DFT results

Crystal  Symmetry  Functional  Remark  Squared Drude plasma frequency (ħω_p)² along a [eV²]  (ħω_p,c)² [eV²]
Cu2LaSi2  I4/mmm  PBEsol  not checked against measurements  24.2  25.0